First-principles data

At the PET-OMat-S (machine-learned potential) level, AgCoGe₂ [Pmc2₁] shows a formation energy from the elements of 0.00 eV atom⁻¹.

According to DFT-PBEsol, the point defect P_S (site 1 of 3) in ZnCd₄S₃Se₂ [Cm] (1 in 9) (remark: doubtful) has a net spin magnetisation per cell of 0.390 Bohr magnetons and a maximum spin magnetic moment on a single atom of 0.048 Bohr magnetons.

At the optB88-vdW level, TiSiC₂ [P6₃mc] shows an electron effective mass of 0.69 m_0.

At the DFT (LDA) level, the neutral point defect Hᵢ in ordered AlP₀.₅As₀.₅ [R3m] (28-atom cell, from the pure elements) (remark: doubtful: it includes the strain energy of another functional's geometry) shows a formation energy E_f of 1.61 eV.